Relaxed structures from a DFT study of Ta on Ga's site in Ga7AlAs8 (F-43m)

They can include metastable forms and reference structures, such as a clean host or a free molecule. Learned potentials proposed many of the starting structures, and made any amorphous part.

A periodic cell (Al4As32Ga27Ta, charge +2), relaxed in r2SCAN with forces of up to 0.17 eV/Å left:
64
Lattice="0 11.3396 0 -11.3396 0 0 0 0 11.3396" pbc="T T T"
Ga -8.476 2.864 0.029
Al -0.012 5.665 0.007
Ga -2.869 8.472 0.024
Al -5.675 11.328 0.007
Ta -0.062 11.278 0.053
As -7.073 1.423 1.411
As -1.437 1.474 1.431
As -9.917 4.267 1.41
As -4.254 4.258 1.422
As -7.083 7.086 1.421
As -1.419 7.082 1.416
As -9.867 9.903 1.433
As -4.258 9.921 1.416
Ga -5.669 2.844 2.834
Ga -8.496 5.67 2.834
Ga -2.842 5.681 2.838
Ga -5.66 8.498 2.838
Ga -8.463 0.055 2.874
Ga -11.285 2.876 2.873
Ga -0.027 8.47 2.865
Ga -2.868 11.314 2.864
As -7.083 4.257 4.246
As -1.426 4.258 4.249
As -7.081 9.914 4.25
As -9.932 1.408 4.275
As -4.262 1.424 4.259
As -9.915 7.078 4.259
As -4.263 7.077 4.259
As -1.42 9.921 4.253
Ga -8.497 2.843 5.655
Ga -2.837 2.844 5.665
Al -5.675 5.665 5.671
Ga -0.002 5.663 5.672
Ga -8.495 8.503 5.665
Ga -2.842 8.498 5.655
Ga -5.676 11.338 5.673
Al -0.012 11.327 5.671
As -7.093 1.433 7.089
As -1.414 1.423 7.069
As -9.907 4.247 7.088
As -4.249 4.258 7.079
As -7.082 7.091 7.079
As -1.426 7.085 7.076
As -9.917 9.924 7.069
As -4.254 9.914 7.078
Ga -2.878 0.056 8.458
Ga -5.66 2.844 8.492
Ga -0.034 2.862 8.473
Ga -8.496 5.68 8.492
Ga -2.837 5.671 8.492
Ga -11.285 8.46 8.458
Ga -5.669 8.502 8.492
Ga -8.477 11.305 8.472
As -4.279 1.409 9.927
As -7.092 4.248 9.903
As -1.415 4.267 9.913
As -9.931 7.06 9.927
As -4.263 7.077 9.912
As -7.074 9.925 9.913
As -1.439 9.901 9.859
As -9.981 1.358 9.978
Ga -2.879 2.877 11.279
Ga -5.676 5.664 11.338
Ga -8.465 8.462 11.279

A periodic cell (Al4As32Ga27Ta, atomic moments summing to 1.3 μB), relaxed in r2SCAN with forces of up to 0.14 eV/Å left:
64
Lattice="0 11.3396 0 -11.3396 0 0 0 0 11.3396" pbc="T T T"
Al -0.006 5.66 0.001
Ga -2.86 8.48 0.003
Al -5.68 11.334 0.001
Ta -0.018 11.322 0.011
As -7.083 1.421 1.416
As -9.919 4.256 1.415
As -4.261 4.263 1.417
As -7.077 7.079 1.417
As -1.419 7.079 1.416
As -4.261 9.921 1.416
As -1.462 1.462 1.457
As -9.878 9.878 1.457
Ga -5.67 2.837 2.831
Ga -8.503 5.669 2.831
Ga -2.839 5.676 2.835
Ga -5.664 8.501 2.835
Ga -8.487 0.01 2.854
Ga -11.33 2.853 2.854
Ga -0.006 8.481 2.855
Ga -2.859 11.335 2.855
As -7.087 4.252 4.248
As -9.928 1.412 4.263
As -4.263 1.421 4.259
As -1.421 4.262 4.257
As -9.918 7.077 4.259
As -4.262 7.078 4.258
As -7.077 9.919 4.257
As -1.42 9.92 4.256
Ga -5.671 0 5.667
Ga -8.504 2.836 5.662
Ga -2.835 2.837 5.667
Al -5.677 5.663 5.673
Ga 0 5.669 5.667
Ga -8.503 8.505 5.666
Ga -2.839 8.5 5.66
Al -0.006 11.334 5.674
As -7.078 1.424 7.074
As -1.419 1.421 7.08
As -9.916 4.262 7.074
As -4.253 4.253 7.082
As -7.087 7.088 7.083
As -1.421 7.078 7.074
As -9.918 9.921 7.08
As -4.261 9.919 7.073
Ga -8.485 0 8.48
Ga -2.858 0.009 8.483
Ga -5.666 2.836 8.5
Ga -0.001 2.855 8.48
Ga -8.504 5.674 8.5
Ga -2.836 5.669 8.499
Ga -11.33 8.481 8.483
Ga -5.671 8.504 8.499
As -9.892 1.448 9.888
As -4.267 1.411 9.924
As -7.079 4.261 9.913
As -1.419 4.255 9.913
As -9.928 7.073 9.924
As -4.263 7.077 9.915
As -7.084 9.921 9.913
As -1.464 9.875 9.873
Ga -8.485 2.855 11.338
Ga -2.859 2.853 11.325
Ga -5.671 5.668 11.335
Ga -8.487 8.481 11.325

A periodic cell (Al4As32Ga27Ta, charge -2), relaxed in r2SCAN with forces of up to 0.42 eV/Å left:
64
Lattice="0 11.3396 0 -11.3396 0 0 0 0 11.3396" pbc="T T T"
Al -5.676 0.004 0.017
Ga -2.842 2.834 0.019
Ga -8.483 2.859 0.019
Al -11.335 5.665 0.017
Ga -5.653 5.687 0.004
Ga -8.505 8.498 0.019
As -7.08 1.42 1.436
As -1.407 1.424 1.415
As -9.921 4.26 1.438
As -4.253 4.273 1.416
As -7.066 7.087 1.417
As -1.416 7.077 1.427
As -9.916 9.933 1.415
As -4.262 9.925 1.426
Ga -2.832 0.012 2.832
Ga -5.661 2.837 2.833
Ga -8.503 5.679 2.833
Ga -11.327 8.507 2.831
Ga -0.03 2.835 2.864
Ga -2.834 5.676 2.851
Ga -5.664 8.507 2.851
Ga -8.508 11.315 2.863
As -9.925 1.418 4.27
As -4.239 1.43 4.256
As -7.08 4.26 4.253
As -1.407 4.283 4.28
As -9.91 7.099 4.258
As -4.254 7.086 4.271
As -7.059 9.935 4.277
As -1.405 9.933 4.261
Al -11.335 0.005 5.693
Ga -5.644 0.002 5.668
Ga -8.504 2.835 5.662
Ga -2.821 2.835 5.681
Ga -11.337 5.695 5.67
Al -5.67 5.67 5.684
Ga -8.504 8.519 5.681
Ga -2.828 8.513 5.666
As -7.056 1.43 7.068
As -1.419 1.418 7.104
As -9.909 4.282 7.069
As -4.244 4.257 7.094
As -7.083 7.096 7.094
As -1.404 7.097 7.08
As -9.922 9.92 7.103
As -4.244 9.937 7.081
Ga -8.474 0.01 8.48
Ga -5.661 2.838 8.52
Ga -11.329 2.864 8.483
Ga -8.502 5.679 8.52
Ga -2.822 5.679 8.504
Ga -5.661 8.518 8.503
Ga -0.025 8.502 8.551
Ga -2.838 11.317 8.551
As -4.267 1.424 9.94
As -9.859 1.479 9.871
As -7.065 4.275 9.932
As -1.414 4.262 9.928
As -9.915 7.074 9.94
As -4.25 7.09 9.909
As -7.078 9.925 9.927
As -1.401 9.939 9.976
Ta -11.305 0.035 11.321
Ga -2.838 8.502 11.335

A periodic cell (Al4As32Ga27Ta, charge +1, atomic moments summing to 0.7 μB), relaxed in r2SCAN with forces of up to 0.17 eV/Å left:
64
Lattice="0 11.3396 0 -11.3396 0 0 0 0 11.3396" pbc="T T T"
Ga -8.469 2.871 0.017
Ga -2.887 8.452 0.008
Ta -0.033 11.306 0.01
As -7.069 1.425 1.409
As -1.448 1.488 1.422
As -9.915 4.272 1.409
As -4.261 4.265 1.412
As -7.076 7.079 1.41
As -1.423 7.079 1.413
As -9.86 9.887 1.429
As -4.259 9.917 1.412
Ga -5.666 2.846 2.83
Ga -8.493 5.672 2.83
Ga -2.842 5.676 2.833
Ga -5.665 8.498 2.831
Ga -0.012 8.477 2.848
Ga -2.857 11.329 2.842
Ga -8.471 0.041 2.851
Ga -11.3 2.87 2.851
As -4.257 1.423 4.249
As -7.084 4.254 4.247
As -1.419 4.259 4.246
As -7.081 9.921 4.245
As -1.42 9.919 4.241
As -9.931 1.41 4.256
As -9.915 7.078 4.251
As -4.257 7.085 4.254
Ga -5.673 0.004 5.667
Ga -8.503 2.836 5.653
Ga -2.833 2.841 5.66
Ga -11.337 5.665 5.667
Al -5.673 5.668 5.664
Ga -8.5 8.507 5.66
Ga -2.836 8.503 5.659
Al -0.009 11.33 5.661
As -7.089 1.431 7.081
As -1.411 1.422 7.068
As -9.909 4.252 7.079
As -4.252 4.254 7.073
As -7.086 7.089 7.073
As -1.42 7.082 7.076
As -9.919 9.927 7.07
As -4.255 9.92 7.077
Ga -2.86 0.039 8.47
Ga -5.663 2.841 8.493
Ga -0.016 2.86 8.474
Ga -8.498 5.676 8.492
Ga -2.839 5.668 8.49
Ga -11.306 8.478 8.469
Ga -5.672 8.502 8.49
Ga -8.482 11.323 8.475
As -9.905 1.441 9.936
As -4.27 1.411 9.918
As -7.082 4.257 9.901
As -1.415 4.265 9.907
As -9.928 7.069 9.916
As -4.277 7.064 9.903
As -7.077 9.924 9.908
As -1.477 9.863 9.886
Ga -2.872 2.875 11.295
Ga -5.679 5.661 11.331
Al -0.008 5.668 11.338
Ga -8.469 8.47 11.296
Al -5.673 11.331 11.338

A periodic cell (Al4As32Ga27Ta, charge +2), relaxed in r2SCAN with forces of up to 0.12 eV/Å left:
64
Lattice="0 11.3396 0 -11.3396 0 0 0 0 11.3396" pbc="T T T"
As -7.065 1.421 1.407
As -1.438 1.397 1.353
As -9.944 4.221 1.446
As -4.265 4.256 1.412
As -7.086 7.091 1.4
As -1.411 7.106 1.408
As -9.917 9.905 1.414
As -4.258 9.916 1.404
Ga -5.665 2.836 2.832
Ga -2.879 5.73 2.778
Ga -5.665 8.502 2.834
Ga -0.003 8.509 2.834
Ga -8.449 11.295 2.777
Ta -0.038 2.792 2.875
Ga -8.461 5.716 2.874
Ga -2.869 11.303 2.857
As -4.26 1.419 4.249
As -7.065 4.261 4.247
As -1.413 9.919 4.249
As -9.864 1.391 4.277
As -1.436 4.316 4.27
As -9.917 7.109 4.25
As -4.258 7.093 4.264
As -7.077 9.918 4.259
Ga -2.869 2.811 5.703
Ga -8.449 2.892 5.71
Ga -11.281 5.722 5.715
Al -5.669 5.68 5.678
Ga -8.492 8.509 5.678
Ga -2.836 8.513 5.668
Ga -5.662 11.335 5.672
Al -0.021 11.304 5.704
As -7.078 1.41 7.089
As -1.413 1.42 7.088
As -9.917 4.254 7.102
As -4.257 4.264 7.091
As -7.082 7.091 7.088
As -1.422 7.097 7.088
As -9.913 9.912 7.095
As -4.251 9.922 7.086
Ga -2.836 0 8.495
Ga -5.666 2.834 8.505
Ga -0.004 2.835 8.498
Ga -8.499 5.688 8.504
Ga -2.836 5.681 8.499
Ga -11.332 8.499 8.51
Ga -5.668 8.508 8.5
Ga -8.492 11.331 8.497
As -9.918 1.417 9.898
As -4.259 1.404 9.914
As -7.085 4.269 9.918
As -1.413 4.259 9.901
As -9.922 7.074 9.933
As -4.252 7.091 9.916
As -7.083 9.92 9.915
As -1.423 9.919 9.911
Ga -8.46 2.792 11.29
Ga -2.881 2.889 11.277
Ga -5.665 5.68 11.329
Al -0.036 5.685 11.322
Ga -8.499 8.503 11.319
Ga -2.836 8.508 11.328
Ga -11.282 11.293 11.287
Al -5.669 11.33 11.328

A periodic cell (Al4As32Ga27Ta, atomic moments summing to 1.3 μB), relaxed in r2SCAN with forces of up to 0.15 eV/Å left:
64
Lattice="0 11.3396 0 -11.3396 0 0 0 0 11.3396" pbc="T T T"
As -7.08 1.419 1.409
As -1.456 1.379 1.371
As -9.882 4.292 1.374
As -4.254 4.258 1.411
As -7.072 7.102 1.407
As -1.414 7.092 1.409
As -9.916 9.917 1.411
As -4.259 9.918 1.408
Ga -5.67 2.84 2.828
Ta 0.001 2.819 2.847
Ga -8.478 5.695 2.83
Ga -2.854 5.695 2.828
Ga -11.336 8.504 2.83
Ga -5.661 8.506 2.833
Ga -8.481 11.322 2.825
Ga -2.856 11.32 2.833
As -4.259 1.418 4.249
As -7.081 4.26 4.249
As -1.414 9.92 4.249
As -9.878 1.364 4.305
As -1.455 4.295 4.288
As -9.915 7.092 4.25
As -4.263 7.094 4.259
As -7.072 9.915 4.252
Ga -5.664 -0.001 5.669
Ga -8.481 2.843 5.686
Ga -2.856 2.834 5.687
Ga -11.333 5.691 5.687
Al -5.672 5.669 5.671
Ga -8.5 8.507 5.667
Ga -2.833 8.509 5.663
Al -0.004 11.31 5.698
As -7.073 1.416 7.094
As -1.414 1.419 7.087
As -9.917 4.258 7.09
As -4.258 4.261 7.09
As -7.083 7.09 7.083
As -1.418 7.1 7.093
As -9.913 9.912 7.096
As -4.249 9.921 7.085
Ga -8.5 0 8.502
Ga -2.834 0.005 8.497
Ga -11.335 2.838 8.503
Ga -5.66 2.835 8.501
Ga -8.5 5.679 8.501
Ga -2.832 5.672 8.501
Ga -11.334 8.504 8.504
Ga -5.668 8.506 8.501
As -9.916 1.417 9.916
As -4.263 1.409 9.914
As -7.072 4.261 9.905
As -1.414 4.259 9.916
As -9.921 7.092 9.914
As -4.248 7.089 9.919
As -7.083 9.924 9.917
As -1.419 9.915 9.907
Ga -8.477 2.837 11.311
Ga -2.854 2.841 11.312
Ga -5.666 5.674 11.334
Al -0.001 5.687 11.32
Ga -8.5 8.505 11.328
Ga -2.832 8.508 11.337
Ga -11.333 11.32 11.317
Al -5.672 11.337 11.338

A periodic cell (Al4As32Ga27Ta, charge -2), relaxed in r2SCAN with forces of up to 0.24 eV/Å left:
64
Lattice="0 11.3396 0 -11.3396 0 0 0 0 11.3396" pbc="T T T"
Ga -2.84 2.816 0.008
Ga -5.669 5.665 0.004
Ga -8.503 8.507 0.004
Ga -0.052 11.332 0.042
As -9.848 4.332 1.332
As -7.077 1.402 1.416
As -4.258 4.256 1.41
As -7.068 7.1 1.418
As -1.415 7.08 1.413
As -9.915 9.919 1.416
As -4.257 9.91 1.388
As -1.421 1.447 1.462
Ga -2.863 0.004 2.809
Ga -5.67 2.834 2.832
Ta -11.281 2.873 2.796
Ga -8.489 5.691 2.849
Ga -11.332 8.499 2.834
Ga -5.65 8.507 2.832
Ga -2.842 5.657 2.855
Ga -8.495 11.314 2.861
As -1.42 4.2 4.219
As -1.421 9.929 4.238
As -9.9 1.417 4.253
As -4.27 1.413 4.255
As -7.076 4.255 4.263
As -9.939 7.073 4.265
As -4.256 7.097 4.254
As -7.064 9.898 4.251
Al -0.01 0.012 5.658
Ga -8.495 2.815 5.692
Ga -2.863 2.859 5.665
Ga -0.052 5.624 5.672
Al -5.667 5.673 5.67
Ga -8.52 8.497 5.66
Ga -2.823 8.509 5.667
Ga -5.673 11.332 5.677
As -7.068 1.419 7.107
As -1.422 1.43 7.082
As -9.915 4.254 7.091
As -4.257 4.28 7.098
As -7.088 7.09 7.082
As -1.402 7.105 7.088
As -9.921 9.941 7.064
As -4.243 9.922 7.086
Ga -8.52 0.005 8.509
Ga -2.823 0.001 8.501
Ga -11.331 2.833 8.51
Ga -5.651 2.837 8.498
Ga -8.502 5.664 8.503
Ga -2.826 5.678 8.504
Ga -11.338 8.522 8.483
Ga -5.666 8.505 8.503
As -9.938 1.4 9.934
As -4.257 1.416 9.911
As -7.068 4.249 9.909
As -1.416 4.257 9.925
As -9.919 7.11 9.897
As -4.247 7.088 9.923
As -7.088 9.926 9.918
As -1.402 9.916 9.902
Ga -8.487 2.814 11.317
Al -11.329 5.699 11.31
Ga -2.825 8.502 11.333
Al -5.668 11.338 11.336

A periodic cell (Al4As32Ga27Ta, charge -2, atomic moments summing to 1.2 μB), relaxed in r2SCAN with forces of up to 0.14 eV/Å left:
64
Lattice="0 11.3396 0 -11.3396 0 0 0 0 11.3396" pbc="T T T"
Ga -2.836 2.816 0.004
Ga -5.674 5.666 0.004
Ga -8.508 8.497 0.001
Ga -2.84 8.494 0.001
Al -5.678 11.325 0.004
Ga -0.036 11.333 0.026
As -9.765 4.4 1.265
As -7.081 1.412 1.414
As -4.249 4.259 1.409
As -7.06 7.112 1.411
As -1.413 7.085 1.416
As -9.91 9.924 1.414
As -4.257 9.91 1.399
As -1.425 1.43 1.463
Ta -11.211 2.938 2.73
Ga -5.665 2.834 2.834
Ga -11.335 8.506 2.836
Ga -5.658 8.508 2.833
Ga -2.855 11.329 2.826
Ga -8.467 5.716 2.855
Ga -2.837 5.664 2.851
Ga -8.503 11.333 2.855
As -1.425 4.205 4.238
As -1.422 9.924 4.25
As -9.948 1.389 4.279
As -4.254 1.414 4.255
As -7.082 4.254 4.255
As -9.93 7.082 4.262
As -4.266 7.087 4.259
As -7.075 9.909 4.25
Ga -8.504 2.814 5.676
Ga -2.856 2.843 5.679
Ga -0.036 5.641 5.675
Al -5.678 5.662 5.681
Ga -8.518 8.498 5.674
Ga -2.838 8.498 5.669
Ga -5.677 11.334 5.673
Al -0.015 11.325 5.681
As -7.075 1.418 7.098
As -1.422 1.417 7.082
As -9.91 4.255 7.086
As -4.259 4.269 7.098
As -7.091 7.086 7.085
As -1.416 7.098 7.091
As -9.923 9.921 7.086
As -4.248 9.923 7.085
Ga -2.838 0 8.509
Ga -11.336 2.832 8.502
Ga -5.658 2.835 8.499
Ga -8.509 5.668 8.512
Ga -2.839 5.667 8.512
Ga -11.338 8.51 8.498
Ga -5.673 8.504 8.503
Ga -8.518 11.333 8.509
As -9.931 1.405 9.925
As -4.265 1.409 9.921
As -7.059 4.257 9.897
As -1.414 4.253 9.923
As -9.926 7.105 9.904
As -4.253 7.089 9.919
As -7.091 9.922 9.921
As -1.418 9.916 9.91
Ga -8.467 2.809 11.29
Al -0.007 5.699 11.308

A periodic cell (Al4As32Ga27Ta, charge -4), relaxed in r2SCAN with forces of up to 0.16 eV/Å left:
64
Lattice="0 11.3396 0 -11.3396 0 0 0 0 11.3396" pbc="T T T"
Ga -0.064 0.002 0.047
Ga -2.834 2.769 0.048
Ga -5.679 5.66 0.009
Ga -8.519 8.493 0.005
Ga -2.83 8.493 0
As -9.696 4.459 1.209
As -7.076 1.39 1.425
As -4.247 4.264 1.404
As -7.047 7.131 1.422
As -1.428 7.076 1.425
As -9.911 9.925 1.404
As -4.238 9.935 1.374
As -1.338 1.497 1.513
Ta -11.139 3.013 2.651
Ga -2.816 0.023 2.792
Ga -5.663 2.841 2.826
Ga -11.333 8.505 2.827
Ga -5.637 8.54 2.834
Ga -8.561 0.007 2.893
Ga -2.833 5.619 2.899
Ga -8.45 5.717 2.885
As -4.241 1.424 4.244
As -10.044 1.461 4.207
As -1.335 4.154 4.17
As -4.262 7.108 4.244
As -7.064 9.927 4.233
As -1.414 9.93 4.248
As -7.075 4.243 4.278
As -9.931 7.088 4.272
Ga -2.817 2.876 5.643
Al -11.332 0.004 5.663
Ga -5.669 0.005 5.663
Ga -8.559 2.775 5.66
Ga -0.064 5.622 5.665
Al -5.671 5.675 5.668
Ga -8.502 8.504 5.662
Ga -2.838 8.502 5.669
As -7.065 1.435 7.082
As -1.415 1.419 7.076
As -9.911 4.264 7.082
As -4.238 4.293 7.072
As -7.088 7.083 7.087
As -1.404 7.112 7.092
As -9.902 9.938 7.068
As -4.247 9.931 7.077
Ga -8.503 0.005 8.504
Ga -11.333 2.84 8.502
Ga -5.637 2.834 8.466
Ga -8.52 5.662 8.515
Ga -2.83 5.668 8.515
Ga -5.666 8.507 8.499
Ga 0.001 8.529 8.478
Ga -2.838 11.338 8.505
As -9.932 1.396 9.92
As -4.262 1.424 9.899
As -7.048 4.247 9.878
As -1.428 4.243 9.932
As -9.942 7.111 9.897
As -4.253 7.085 9.922
As -7.087 9.92 9.924
As -1.404 9.917 9.896
Al -5.671 -0.001 11.332
Ga -8.453 2.783 11.292
Al -0.032 5.69 11.317

A periodic cell (Al4As32Ga27Ta, charge -3, atomic moments summing to 0.7 μB), relaxed in r2SCAN with forces of up to 0.18 eV/Å left:
64
Lattice="0 11.3396 0 -11.3396 0 0 0 0 11.3396" pbc="T T T"
Ga -2.837 2.781 0.033
Ga -5.677 5.667 0.002
Ga -8.511 8.493 0.003
Ga -2.834 8.494 0.004
Al -5.68 11.329 0.001
Ga -0.015 11.338 0.008
As -9.715 4.457 1.211
As -7.077 1.39 1.432
As -4.255 4.264 1.403
As -7.049 7.123 1.42
As -1.429 7.073 1.422
As -9.913 9.928 1.403
As -4.248 9.926 1.385
As -1.355 1.44 1.468
Ta -11.184 3.02 2.646
Ga -2.824 0.006 2.802
Ga -5.66 2.838 2.83
Ga -11.336 8.507 2.821
Ga -5.642 8.527 2.833
Ga -8.551 0.008 2.898
Ga -2.837 5.633 2.889
Ga -8.445 5.702 2.877
As -4.232 1.425 4.243
As -10.042 1.463 4.208
As -1.352 4.198 4.227
As -7.057 9.925 4.241
As -1.416 9.924 4.247
As -7.077 4.236 4.276
As -9.915 7.098 4.251
As -4.271 7.093 4.251
Ga -5.658 0.005 5.663
Al -0.002 0.008 5.659
Ga -8.55 2.772 5.659
Ga -2.824 2.866 5.661
Al -5.679 5.667 5.676
Ga -0.015 5.66 5.669
Ga -8.498 8.51 5.665
Ga -2.839 8.498 5.663
As -7.058 1.426 7.083
As -1.417 1.419 7.083
As -9.913 4.265 7.08
As -4.247 4.283 7.081
As -7.089 7.088 7.088
As -1.411 7.104 7.085
As -9.907 9.945 7.062
As -4.247 9.929 7.079
Ga -8.5 0.003 8.498
Ga -2.84 0.005 8.51
Ga -11.336 2.846 8.5
Ga -5.642 2.836 8.479
Ga -8.511 5.665 8.515
Ga -2.834 5.664 8.513
Ga -11.333 8.53 8.477
Ga -5.664 8.506 8.501
As -9.915 1.417 9.912
As -4.273 1.417 9.915
As -7.049 4.249 9.886
As -1.428 4.246 9.933
As -9.935 7.115 9.893
As -4.247 7.088 9.92
As -7.09 9.919 9.919
As -1.412 9.922 9.904
Ga -8.444 2.791 11.307
Al -0.025 5.703 11.304

A periodic cell (Al4As32Ga27Ta, charge +1, atomic moments summing to 0.7 μB), relaxed in r2SCAN with forces of up to 0.14 eV/Å left:
64
Lattice="0 11.3396 0 -11.3396 0 0 0 0 11.3396" pbc="T T T"
As -7.057 1.427 1.393
As -1.46 1.381 1.37
As -9.884 4.259 1.412
As -4.247 4.257 1.406
As -7.073 7.101 1.392
As -1.404 7.101 1.405
As -9.909 9.922 1.413
As -4.262 9.911 1.397
Ga -5.658 2.841 2.826
Ta -0.017 2.813 2.849
Ga -8.46 5.71 2.841
Ga -2.856 5.715 2.803
Ga -11.336 8.514 2.827
Ga -5.663 8.503 2.825
Ga -8.443 11.319 2.792
Ga -2.87 11.304 2.837
As -4.253 1.42 4.246
As -7.059 4.272 4.241
As -9.908 7.106 4.239
As -7.067 9.918 4.249
As -1.412 9.927 4.243
As -9.841 1.396 4.264
As -1.454 4.299 4.279
As -4.257 7.1 4.254
Ga -5.659 0.001 5.666
Ga -2.867 2.831 5.697
Ga -8.448 2.872 5.684
Ga -11.29 5.705 5.685
Al -5.663 5.684 5.673
Ga -8.493 8.514 5.666
Ga -2.829 8.512 5.661
Al -0.008 11.328 5.678
As -7.07 1.417 7.086
As -1.413 1.424 7.079
As -9.91 4.253 7.083
As -4.259 4.268 7.093
As -7.081 7.097 7.082
As -1.411 7.095 7.079
As -9.912 9.925 7.081
As -4.242 9.927 7.08
Ga -8.494 0 8.492
Ga -2.828 0.006 8.494
Ga -11.336 2.839 8.491
Ga -5.664 2.841 8.501
Ga -8.498 5.684 8.495
Ga -2.827 5.679 8.496
Ga -11.328 8.508 8.5
Ga -5.661 8.512 8.493
As -9.908 1.429 9.902
As -4.259 1.411 9.905
As -7.072 4.275 9.906
As -1.405 4.262 9.903
As -9.916 7.083 9.92
As -4.244 7.096 9.912
As -7.081 9.923 9.908
As -1.412 9.927 9.913
Ga -8.46 2.828 11.297
Ga -2.857 2.861 11.286
Ga -5.656 5.68 11.328
Al -0.012 5.684 11.321
Ga -8.499 8.51 11.32
Ga -2.827 8.509 11.329
Ga -11.29 11.322 11.302
Al -5.665 11.332 11.322

A periodic cell (Al8As64Ga55Ta, charge +2), relaxed in r2SCAN:
128
Lattice="-11.3396 0 11.3396 0 11.3396 11.3396 -11.3396 11.3396 0" pbc="T T T"
As -1.448 1.443 1.449
As -4.262 4.26 1.425
As -7.085 7.085 1.429
As -9.93 9.92 1.401
As -9.907 7.087 4.25
As -4.252 1.424 4.252
As -7.084 4.248 4.261
As -1.425 4.259 4.26
As -4.251 7.081 4.251
As -12.749 9.925 4.278
As -7.082 9.907 4.256
As -9.913 12.76 4.268
Al -5.671 5.671 5.67
Ga -8.506 8.506 5.685
Al -11.335 11.351 5.688
Ga -14.171 14.172 5.683
As -7.081 1.418 7.081
As -4.261 4.249 7.084
As -9.919 4.259 7.079
As -12.752 7.092 7.092
As -7.089 7.078 7.09
As -1.429 7.083 7.084
As -15.587 9.927 7.088
As -9.923 9.926 7.085
As -4.257 9.907 7.081
As -12.756 12.758 7.091
As -7.089 12.755 7.089
As -9.925 15.589 7.087
Ga -8.512 5.675 8.513
Ga -11.336 8.513 8.506
Ga -5.684 8.507 8.507
Ga -14.167 11.34 8.508
Ga -8.507 11.338 8.507
Ga -17 14.167 8.51
Ga -11.339 14.173 8.508
Ga -14.173 16.992 8.503
As -9.887 1.434 9.894
As -12.753 4.274 9.924
As -7.078 4.258 9.919
As -15.585 7.091 9.926
As -9.919 7.095 9.919
As -4.25 7.087 9.908
As -18.399 9.923 9.926
As -12.752 9.924 9.923
As -7.086 9.925 9.922
As -1.411 9.91 9.925
As -15.583 12.759 9.919
As -9.92 12.758 9.92
As -4.268 12.761 9.913
As -12.753 15.592 9.923
As -7.088 15.589 9.923
As -9.916 18.406 9.916
Ta -11.347 0.038 11.336
Al -11.338 5.697 11.335
Ga -14.168 8.513 11.34
Ga -8.507 8.513 11.337
Ga -11.337 11.344 11.337
Al -16.989 11.35 11.338
Al -5.689 11.351 11.333
Ga -14.166 14.172 11.337
Ga -8.508 14.173 11.339
Al -11.338 16.996 11.336
Ga -19.798 14.218 11.394
Ga -17.004 17.015 11.354
Ga -14.215 19.803 11.392
As -4.28 9.927 12.748
As -9.925 4.276 12.751
As -12.756 7.091 12.755
As -7.091 7.091 12.752
As -15.592 9.927 12.751
As -9.923 9.925 12.752
As -18.407 12.756 12.762
As -12.754 12.756 12.754
As -7.091 12.758 12.755
As -15.588 15.588 12.752
As -9.924 15.593 12.751
As -12.756 18.404 12.758
Ga -14.167 5.68 14.167
Ga -16.993 8.508 14.169
Ga -11.34 8.513 14.167
Ga -14.168 11.337 14.167
Ga -8.508 11.34 14.167
Ga -19.804 11.376 14.213
Ga -22.629 14.221 14.219
Ga -16.997 14.186 14.187
Ga -11.336 14.172 14.165
Ga -5.682 14.171 14.171
Ga -19.833 17.02 14.184
Ga -14.184 16.999 14.185
Ga -8.504 16.991 14.173
Ga -17.017 19.835 14.181
Ga -11.388 19.803 14.215
Ga -14.216 22.619 14.216
As -9.927 7.092 15.584
As -12.752 9.925 15.59
As -7.089 9.927 15.587
As -15.585 12.752 15.586
As -9.919 12.759 15.583
As -18.418 15.601 15.593
As -12.752 15.587 15.587
As -15.589 18.431 15.589
Ga -14.169 8.508 16.993
Ga -17.008 11.354 17.008
Al -11.34 11.351 16.986
Ga -19.826 14.191 17.017
Ga -14.187 14.187 16.997
Ga -8.51 14.167 17.001
Ga -22.664 17.013 17.01
Al -17.007 17.021 17.005
Ga -11.355 17.015 17.004
Ga -19.835 19.834 16.995
Ga -14.181 19.834 17.017
Ga -17.005 22.664 17.005
As -9.928 9.925 18.398
As -12.762 12.757 18.408
As -15.594 15.602 18.416
As -18.423 18.432 18.422
Ga -14.214 11.376 19.803
Ga -17.016 14.191 19.826
Ga -11.39 14.217 19.8
Ga -19.827 16.999 19.827
Ga -14.184 17.019 19.832
Ga -22.627 19.801 19.798
Ga -16.995 19.833 19.834
Ga -19.796 22.614 19.796
Ga -14.219 14.221 22.631
Ga -19.8 19.801 22.627
Ga -17.011 17.014 22.664
